DFT results

At the r2SCAN+rVV10 level, a (10-10)-oriented surface of wurtzite CdS shows a surface energy of 0.54 J/m2. At the r2SCAN level, a (0001)-oriented surface of BiGaTeO6 (space group P-31c) (remark: may be polar) shows a surface energy of 2.19 J/m2. According to r2SCAN+rVV10, a (103)-oriented surface of GaCrSe3 (space group Pnma) has a surface energy of 0.57 J/m2. At the r2SCAN level, a (20-1)-oriented surface of La4IrO7 (space group C2/m) shows a surface energy of 0.73 J/m2. At the r2SCAN level, a (01-12)-oriented surface of Na2HfWO6 (space group R-3) shows a surface energy of 1.18 J/m2. According to r2SCAN+U+rVV10, a (210)-oriented surface of CaCu3Fe2Sb2O12 (space group Pn-3) (remark: may be polar) has a surface energy of 1.74 J/m2. According to r2SCAN+rVV10, a (101)-oriented surface of Ba2S3 (space group I41md) (remark: may be polar) has a surface energy of 0.67 J/m2. At the r2SCAN level, a (21-30)-oriented surface of BaPb3O4 (space group P-62c) shows a surface energy of 0.43 J/m2. According to r2SCAN+rVV10, a (001)-oriented surface of TeSO4 (space group Cc) has a surface energy of 0.69 J/m2. According to r2SCAN+rVV10, a (010)-oriented surface of C8N2F4 (space group P212121) has a surface energy of 0.13 J/m2. According to r2SCAN, a (0001)-oriented surface of Cs2SnGe3O9 (space group P63/m) (remark: perhaps lowered by a distortion) has a surface energy of 0.98 J/m2. At the r2SCAN level, a (110)-oriented surface of Mg2Ru3O8 (space group C2/m) (remark: may be polar) shows a surface energy of 1.30 J/m2. According to r2SCAN, a (310)-oriented surface of InGa2N3 (space group Cmc21) has a surface energy of 1.69 J/m2. At the r2SCAN level, a (001)-oriented surface of Pr3GaSi3 (space group Imm2) shows a surface energy of 0.82 J/m2. According to r2SCAN, a (11-22)-oriented surface of Lu5Pb3 (space group P63/mcm) has a surface energy of 1.09 J/m2. At the r2SCAN level, a (20-21)-oriented surface of CrCo3 (space group P-6m2) shows a surface energy of 2.22 J/m2.